Calculated properties

r2SCAN run on monoclinic Zr2Rh2Ga3 (C2/m) finished: reflectance at 450 nm = 45 %, reflectance at 550 nm = 47 %, reflectance at 633 nm = 52 %, reflectance at 650 nm = 54 %
r²SCAN+rVV10 run on rhombohedral Au2BiSb (R-3m) finished: ε″ (interband, 3 eV) = 6.6, ε″ (interband, 5 eV) = 3.3
r2SCAN run on Ba3Pd4Ga4 (I-43m) finished: bare Drude plasma energy = 2.75 eV, lowest plasmon energy = 10.11 eV, localized surface plasmon resonance quality factor −ε1/ε2 at 633 nm = 0.42, absorptance averaged over the solar spectrum in the opaque limit = 42 %, T_vis of a 10 nm film = 40 %, average interband ε₂ between 800 and 2500 nm = 38
r2SCAN run on MgV4S8 (F-43m) finished: dNN(V–S) = 2.33 Å, dNN(Mg–S) = 2.37 Å
r2SCAN run on monoclinic RaLa3Sc4O11(OH) (Pm) finished: dNN(O–H) = 0.97 Å, dNN(Sc–O) = 2.01 Å, dNN(La–O) = 2.39 Å, dNN(Ra–O) = 2.63 Å
r²SCAN+rVV10 run on tetragonal Tl4PoSe5 (I4/m) finished: bare Drude plasma energy = 3.77 eV, smallest principal value of unscreened ħω_p = 2.88 eV, lowest plasmon energy = 13.96 eV, localized surface plasmon resonance quality factor −ε1/ε2 at 633 nm = 0.10, absorptance averaged over the solar spectrum in the opaque limit = 41 %, T_vis of a 10 nm film = 22 %
r²SCAN+U+rVV10 run on tetragonal Cs4KCr3Cl12 (I4/mmm) finished: hole eff. mass (ab plane) = 0.34 mₑ, hole eff. mass (c direction) = 2.2 mₑ
r²SCAN+rVV10 shifted to the HSE06 gap run on triclinic C12H24N6O6S4 (P-1) finished: refractive index na at 589 nm = 1.65, refractive index approximately perpendicular to (001) at a wavelength of 589 nm = 1.71, real part of the refractive index at 589 nm with the electric field 29° off the b axis = 1.86